Calculations on an O atom (bonded to 3 In and 1 Zn; 3.06 Å from the defect) at an O vacancy (charge 0; the missing O was bonded to 1 In, 1 Ga and 1 Zn; nearest metals Zn at 1.3 Å, Ga at 2.0 Å, In at 2.4 Å, Ga at 3.2 Å and Ga at 3.5 Å) in a-InGaZnO4 obtained at a quenching rate of 270 K ps⁻¹ with DFT-r2SCAN (remark: not checked against measurements; a learned potential made the glass; with the core hole its sign may differ) yield an initial-state O 1s binding energy relative to the average for oxygen in the defect-free film of -0.27 eV and an initial-state oxygen 1s core-electron binding energy minus that of the same atom without the defect of -0.06 eV.